{"compound": "HfZrTi2O8", "space_group": "Imm2", "method": "LDA", "remark": "doubtful: it includes the strain energy of another functional's geometry", "mixing energy relative to HfTiO4 and ZrTiO4 in the I41md structure [meV/atom]": 0.133}